According to r²SCAN+rVV10, a surface Mo atom (bonded to O and 10 Mo, and to Mo of the adsorbate; 1.0 Å below the adsorbate-free surface's top heavy atom; one of 2 alike) beside reacted Mo(C6H6)2 (split into C6H6Mo (on Mo and O) and C6H6 (with no bond to the surface)) on half-monolayer (2×1) phase of O in triply coordinated sites on Mo(110) (at a coverage of 0.89/nm²) (remark: other products may be lower) has a bond length Mo-O of 2.05 Å, a shortest bond length Mo-Mo of 2.61 Å, a longest bond length Mo-Mo of 3.30 Å and a bond length Mo-Mo (to the adsorbate) of 2.98 Å. At the r²SCAN+rVV10 level, a Mo atom (bonded to O and 4 Cl, and to O of the surface) of intact adsorbed MoOCl4 on a-SiO$_2$ with OH coverage of 4.1 nm⁻² (at a coverage of 0.69/nm²) (remark: one small patch, and a learned potential made the glass; the surface is metastable, as it has a lower form) shows a bond length Mo-O of 1.65 Å, a shortest bond length Mo-Cl of 2.27 Å, a longest bond length Mo-Cl of 2.39 Å, a bond length Mo-O (to the surface) of 2.42 Å and a height above the adsorbate-free surface's top heavy atom of 2.3 Å. According to r²SCAN+rVV10, a Mo atom (in ClMoO2; bonded to 2 O and Cl, and to O of the surface) of reacted MoO2Cl2 (split into ClMoO2 (on In and O) and Cl (on In)) on bare bixbyite In2O3(111) (coverage 0.56 per nm²) (remark: other products may be lower) has a bond length Mo-O of 1.74 Å, a bond length Mo-Cl of 2.25 Å, a bond length Mo-O (to the surface) of 1.74 Å and a height above the adsorbate-free surface's top heavy atom of 1.6 Å. According to r²SCAN+rVV10, a Mo atom (in Cl3MoO; bonded to O and 3 Cl, and to 3 Al of the surface) of the adsorbed product of the step MoOCl4 → MoOCl3* + Cl* on clean Al(111) surface (at a coverage of 0.91/nm²) (remark: the product may have lower forms) has a bond length Mo-O of 1.67 Å, a shortest bond length Mo-Cl of 2.47 Å, a longest bond length Mo-Cl of 2.53 Å, a shortest bond length Mo-Al (to the surface) of 2.60 Å, a longest bond length Mo-Al (to the surface) of 2.98 Å and a height above the adsorbate-free surface's top heavy atom of 2.3 Å. At the r²SCAN+rVV10 level, a Mo atom (in ClMoO2; bonded to 2 O and Cl, and to O of the surface) of the adsorbed product of the step O-H* + MoO2Cl2 → O-MoO2Cl* + HCl on Si$_{0.5}$Ge$_{0.5}$(100) with OH and H coadsorbed at the Si and Ge sites, respectively, of every dimer, on alternate sides of the row (at a coverage of 0.82/nm²) (remark: one random arrangement of the alloy; the product may have lower forms) shows a bond length Mo-O of 1.70 Å, a bond length Mo-Cl of 2.25 Å, a bond length Mo-O (to the surface) of 1.83 Å and a height above the adsorbate-free surface's top heavy atom of 1.0 Å. According to r²SCAN+rVV10, a Mo atom (in Cl3HMoO; bonded to O and 3 Cl, and to O of the surface) of the adsorbed product of the step O-MoCl4* + H2O → O-MoCl3(OH)* + HCl (earlier: MoCl5 binds at O-H and loses Cl as HCl) on hydroxylated α-Al$_2$O$_3$(0001) surface with 15.3 bridging OH groups per nm² (at a coverage of 0.73/nm²) (remark: the product may have lower forms) has a bond length Mo-O of 1.92 Å, a shortest bond length Mo-Cl of 2.30 Å, a longest bond length Mo-Cl of 2.37 Å, a bond length Mo-O (to the surface) of 1.73 Å and a height above the adsorbate-free surface's top heavy atom of 2.2 Å. At the r²SCAN+rVV10 level, a Mo atom (in Cl4MoO; bonded to O and 4 Cl, and to O of the surface) of reacted MoOCl4 (split into Cl3MoO (on O) and Cl (on Hf)) on amorphous HfO2 with 6.7 OH per nm² (coverage 0.84 per nm²) (remark: one small patch, and a learned potential made the glass; other products may be lower) shows a bond length Mo-O of 1.67 Å, a shortest bond length Mo-Cl of 2.29 Å, a longest bond length Mo-Cl of 2.91 Å, a bond length Mo-O (to the surface) of 1.83 Å and a height above the adsorbate-free surface's top heavy atom of 1.8 Å.